First-principles data

cubic cobalt disilicide (Fm-3m, No. 225), C1 (fluorite) structure, fully relaxed tensile deformation in the [211] direction by DFT-r2SCAN (remark: past the first instability in r2SCAN) => transverse strain (along [01-1], at 10% tensile strain) -6.0 %, transverse strain (along [01-1], at 11.2% tensile strain) -6.9 %, transverse strain (along [01-1], at 11.9% tensile strain) -7.2 %, transverse strain (along [01-1], at 12.5% tensile strain) -7.5 %, transverse strain (along [01-1], at 13.8% tensile strain) -8.0 %, transverse strain (along [01-1], at 15% tensile strain) -8.3 %
ZrSi2 (Cmcm), C49 structure, axes c < a < b, in tension along [001], other stresses relaxed by DFT-r2SCAN => transverse strain (along [100], at 1% tensile strain) -0.2 %, transverse strain (along [100], at 2.5% tensile strain) -0.6 %, transverse strain (along [100], at 5% tensile strain) -1.1 %, transverse strain (along [100], at 7.5% tensile strain) -1.6 %
NbN (Fm-3m), under a constant hydrostatic pressure of 8 GPa, in tension along [111], other stresses relaxed, stress and strain counted from the hydrostatic state by DFT-r2SCAN (remark: in r2SCAN the structure is unstable, or nearly so, even before it's strained) => transverse strain (along [1-10], at 55% tensile strain) -9.9 %, transverse strain (along [1-10], at 57.5% tensile strain) -10.0 %, transverse strain (along [1-10], at 60% tensile strain) -10.2 %
hexagonal zinc(II) oxide (P6₃mc, No. 186), WZ, [2-1-13] tension, other σij = 0 by DFT-r2SCAN => transverse strain (along [01-10], at 15% tensile strain) -3.0 %, transverse strain (along [01-10], at 17.5% tensile strain) -3.0 %, transverse strain (along [01-10], at 19% tensile strain) -2.6 %, transverse strain (along [01-10], at 19.6% tensile strain) -2.4 %, transverse strain (along [01-10], at 20% tensile strain) -2.3 %, transverse strain (along [01-10], at 20.3% tensile strain) -2.1 %
titanium mononitride (Fm-3m, No. 225), ordered alloy with Hf substituting for 1 of 8 Ti atoms, neutral Ti7HfN8 cell of symmetry Fm-3m, in tension along [100], other stresses relaxed by DFT-r2SCAN => transverse strain (perpendicular to the load and to [010], at 13.8% tensile strain) -2.0 %, transverse strain (perpendicular to the load and to [010], at 15% tensile strain) -2.1 %, transverse strain (perpendicular to the load and to [010], at 17.5% tensile strain) -2.4 %
cubic indium(III) arsenide (F-43m, No. 216), stretched along [100] with all other stress components relaxed to a constant 2 GPa hydrostatic tension, stress and strain in excess of their hydrostatic values by DFT-r2SCAN => transverse strain (along [010], at 30% tensile strain) -5.7 %, transverse strain (along [010], at 32.5% tensile strain) -6.2 %, transverse strain (along [010], at 35% tensile strain) -6.7 %, transverse strain (along [010], at 37.5% tensile strain) -7.5 %, transverse strain (along [010], at 40% tensile strain) -8.6 %
hexagonal vanadium disilicide (P6₂22, No. 180), C40 crystal, stretched in the [0001] direction, cell otherwise free to relax by DFT-r2SCAN (remark: run without spin, though a magnetic state lies lower at the highest stress) => transverse strain (perpendicular to the load and to [2-1-10], at 1% tensile strain) -0.2 %, transverse strain (perpendicular to the load and to [2-1-10], at 2.5% tensile strain) -0.4 %, transverse strain (perpendicular to the load and to [2-1-10], at 5% tensile strain) -0.8 %, transverse strain (perpendicular to the load and to [2-1-10], at 7.5% tensile strain) -1.1 %, transverse strain (perpendicular to the load and to [2-1-10], at 10% tensile strain) -1.4 %, transverse strain (perpendicular to the load and to [2-1-10], at 12.5% tensile strain) -1.7 %
Pd2Al3 (P-3m1), D513 structure, in tension along [2-1-10], other stresses relaxed by DFT-r2SCAN => transverse strain (along [01-10], at 1% tensile strain) -0.3 %, transverse strain (along [01-10], at 2.5% tensile strain) -0.7 %, transverse strain (along [01-10], at 5% tensile strain) -1.3 %, transverse strain (along [01-10], at 7.5% tensile strain) -1.9 %, transverse strain (along [01-10], at 10% tensile strain) -2.4 %, transverse strain (along [01-10], at 12.5% tensile strain) -2.8 %
Mo (Im-3m), ordered alloy with Ti on 1 of 16 Mo sites, neutral Mo15Ti cell of symmetry Pm-3m, in tension along [100], other stresses relaxed by DFT-r2SCAN => transverse strain (along [010], at 15% tensile strain) -4.0 %, transverse strain (along [010], at 17.5% tensile strain) -4.9 %
cubic cadmium(II) telluride (F-43m, No. 216), tensile axis ∥ [210], all other σij = 0 by DFT-r2SCAN => transverse strain (perpendicular to the load and to [001], at 1% tensile strain) -0.2 %, transverse strain (perpendicular to the load and to [001], at 2.5% tensile strain) -0.5 %, transverse strain (perpendicular to the load and to [001], at 5% tensile strain) -0.7 %, transverse strain (perpendicular to the load and to [001], at 7.5% tensile strain) -0.9 %, transverse strain (perpendicular to the load and to [001], at 10% tensile strain) -1.0 %, transverse strain (perpendicular to the load and to [001], at 12.5% tensile strain) -0.8 %
wolfram (Im-3m, No. 229), ordered alloy with Au substituting for 1 of 16 W atoms, charge-neutral W₁₅Au cell with Pm-3m symmetry, uniaxial tensile loading along [100], all other stress components relaxed to zero by DFT-r2SCAN => transverse strain (along [010], at 1% tensile strain) -0.3 %, transverse strain (along [010], at 2.5% tensile strain) -0.8 %, transverse strain (along [010], at 5% tensile strain) -1.5 %, transverse strain (along [010], at 7.5% tensile strain) -2.3 %, transverse strain (along [010], at 10% tensile strain) -3.2 %, transverse strain (along [010], at 12.5% tensile strain) -4.1 %
tetragonal elemental tin (I4₁/amd, No. 141), β-Sn structure, uniaxial tension along [001], other stress components relaxed by DFT-r2SCAN (remark: past the first instability in r2SCAN) => transverse strain (along [100], at 20% tensile strain) -4.5 %
TiSi2 (Cmcm), C49 structure, axes a < c < b, in tension along [001], other stresses relaxed by DFT-r2SCAN => transverse strain (perpendicular to the load and to [100], at 1% tensile strain) -0.2 %, transverse strain (perpendicular to the load and to [100], at 2.5% tensile strain) -0.5 %, transverse strain (perpendicular to the load and to [100], at 5% tensile strain) -1.0 %, transverse strain (perpendicular to the load and to [100], at 7.5% tensile strain) -1.2 %, transverse strain (perpendicular to the load and to [100], at 10% tensile strain) -1.6 %, transverse strain (perpendicular to the load and to [100], at 12.5% tensile strain) -1.9 %
cubic trimolybdenum silicide (Pm-3n, No. 223), Cr₃Si structure, under uniaxial tensile stress along [100] by DFT-r2SCAN => transverse strain (perpendicular to the load and to [010], at 15% tensile strain) -2.8 %, transverse strain (perpendicular to the load and to [010], at 17.5% tensile strain) -3.2 %
cubic zinc telluride (F-43m, No. 216), tensile axis ∥ [110], all other σij = 0 by DFT-r2SCAN => transverse strain (along [001], at 15% tensile strain) -9.0 %, transverse strain (along [001], at 17.5% tensile strain) -10.7 %, transverse strain (along [001], at 20% tensile strain) -12.4 %, transverse strain (along [001], at 22.5% tensile strain) -14.3 %, transverse strain (along [001], at 25% tensile strain) -16.0 %, transverse strain (along [001], at 27.5% tensile strain) -17.6 %
cubic nickel (Fm-3m, No. 225), tensile axis ∥ [111], all other σij = 0 by DFT-PBEsol => transverse strain (along [1-10], at 1% tensile strain) -0.2 %, transverse strain (along [1-10], at 2.5% tensile strain) -0.5 %, transverse strain (along [1-10], at 5% tensile strain) -1.0 %, transverse strain (along [1-10], at 7.5% tensile strain) -1.3 %, transverse strain (along [1-10], at 10% tensile strain) -1.7 %, transverse strain (along [1-10], at 12.5% tensile strain) -1.9 %